Simulation summary

amorphous Ga-Zn oxide (Ga:Zn = 1:1), Ga atom (bonded to 5 O; to 4 O without the defect; 3.88 Å from the defect) at interstitial H (charge -1; as H on metal; nearest metals Ga at 1.5 Å, Zn at 2.1 Å, Ga at 2.7 Å, Zn at 2.9 Å and Ga at 3.1 Å) by DFT-r2SCAN (remark: not checked against measurements; a learned potential made the glass; usually not the lowest form at this charge; includes a lasting rearrangement of the glass; without the cell's charged background, about 0.2 eV higher per unit of positive charge; with the core hole its sign may differ) → Ga 1s binding energy shift in the initial-state approximation, relative to the Ga mean in the pristine film 0.12 eV, initial-state gallium 1s core-electron binding energy minus that of the same atom without the defect 0.12 eV